Calculated properties

ωB97M-V//ωB97X-D3(BJ) run on loss of I⁻ from gaseous GeClI⁻ to give GeCl (remark: not checked against measurements) finished: dissociation energy at 0 K = 1.41 eV
ωB97M-V//ωB97X-D3(BJ) run on gas-phase dissociation CF2=CH⁻ → CF2C⁻ + H, parent molecule: 2,2-difluorovinyl radical (remark: not checked against measurements) finished: dissociation energy at 0 K = 3.99 eV